With r2SCAN meta-GGA, we obtain for tetragonal Zr3Ru2Zn intermetallic in #123 a DOS at the Fermi level of 0.23 per eV per atom. With r2SCAN meta-GGA, we obtain for orthorhombic ScHf2NiCu2Al3 in #38 a DOS at the Fermi level of 0.51 per eV per atom. Calculations on tetragonal PdPt9Sn2 intermetallic in #123 with r2SCAN meta-GGA yield a DOS at the Fermi level of 1.01 per eV per atom. With r2SCAN meta-GGA, we obtain for orthorhombic V4CAs2 in #55 a DOS at the Fermi level of 0.54 per eV per atom. With r2SCAN meta-GGA, we obtain for CoPd4Pt5 in P4/mmm a DOS at the Fermi level of 1.32 per eV per atom. With r2SCAN meta-GGA, we obtain for trigonal zirconium tantalum aluminum carbide (ZrTaAlC) in #164 a DOS at the Fermi level of 0.32 per eV per atom. With r2SCAN meta-GGA, we obtain for MgAg2Ga5 in Pbam a DOS at the Fermi level of 0.31 per eV per atom. With r2SCAN meta-GGA, we obtain for YCoAl4 in Cmcm a DOS at the Fermi level of 0.33 per eV per atom. Calculations on tetragonal SrSc4 intermetallic in #139 with r2SCAN meta-GGA yield a DOS at the Fermi level of 0.47 per eV per atom. Calculations on Mg3Ga3Sn in P63/m with r2SCAN meta-GGA yield a DOS at the Fermi level of 0.39 per eV per atom. With r2SCAN meta-GGA, we obtain for RuCuZnGa in F-43m a DOS at the Fermi level of 0.38 per eV per atom. With r2SCAN meta-GGA, we obtain for ZrCo5Si3 in P63/m a DOS at the Fermi level of 0.47 per eV per atom. With r2SCAN meta-GGA, we obtain for orthorhombic Ag3GaAl2 intermetallic in #59 a DOS at the Fermi level of 0.25 per eV per atom. Calculations on tetragonal LaIn2Pb intermetallic in #123 with r2SCAN meta-GGA yield a DOS at the Fermi level of 0.52 per eV per atom. Calculations on LaMgCoAl2 in P4/mmm with r2SCAN meta-GGA yield a DOS at the Fermi level of 0.18 per eV per atom. Calculations on cubic YAgHgCd intermetallic in #216 with r2SCAN meta-GGA yield a DOS at the Fermi level of 0.38 per eV per atom.